orthorhombic HOF (P2₁2₁2₁) was studied in HSE06+D3, where its average volume per atom equals 11 Å³ per atom.
Within DFT-r2SCAN, rhombohedral cadmium zirconate (CdZrO₃) (R3c) is found to have an average volume per atom of 13 Å³ per atom.
tetragonal Tm₂AgIn (P4/mmm) was studied in DFT-r2SCAN, where its average volume per atom equals 24 Å³ per atom.
NiCu3Be4 (Im-3m) was studied in DFT-r2SCAN, where its average volume per atom equals 9 Å³ per atom.